Calculated properties

PBE run on Ce2LuCo6 (P-3m1), no spin finished: rigidity modulus = 38 GPa, E-modulus = 104 GPa
r²SCAN run on GdMn2 (Cmcm) finished: rigidity modulus = 31 GPa, E-modulus = 76 GPa
r2SCAN+rVV10 run on TlAs2O6 (P-31m) finished: rigidity modulus = 46 GPa, E-modulus = 121 GPa
r²SCAN run on Nb3Ni4IrPt2 (C2/m) finished: rigidity modulus = 82 GPa, E-modulus = 220 GPa
r²SCAN run on EuCuBi (P63/mmc) finished: rigidity modulus = 31.4 GPa, E-modulus = 77 GPa
r²SCAN run on AlReO4 (C2/m) finished: rigidity modulus = 145.6 GPa, E-modulus = 369 GPa
r²SCAN run on CoZnGa3 (R-3m) finished: rigidity modulus = 41 GPa, E-modulus = 106 GPa
r²SCAN run on PtSnTe (Pca21) finished: rigidity modulus = 60 GPa, E-modulus = 152 GPa
r²SCAN run on WCoB (P-62m), non-spin-polarized finished: rigidity modulus = 175 GPa, E-modulus = 451 GPa
r2SCAN+rVV10 run on TlPrHgTe3 (Pnma) finished: rigidity modulus = 13 GPa, E-modulus = 34 GPa
r²SCAN run on Eu2C6HS (P3m1) finished: rigidity modulus = 73 GPa, E-modulus = 176 GPa
r²SCAN run on Mn3Ga (Pm-3m) finished: rigidity modulus = 49 GPa, E-modulus = 119 GPa